Computed values

| formula | case | functional | remark | quadrupole coupling C_Q of ¹⁷O [MHz] | field-gradient asymmetry η |
|---|---|---|---|---|---|
| amorphous InGaZnO4 (a-InGaZnO4) | O atom (bonded to 2 In and 1 Ga; 2.47 Å from the defect) at interstitial H (charge +1; as a hydroxyl; nearest metals Ga at 2.4 Å, Ga at 2.6 Å, In at 2.7 Å, In at 2.8 Å and In at 2.8 Å) | r²SCAN | such values missed their lab check; a learned potential made the glass | 5.55 | 0.16 |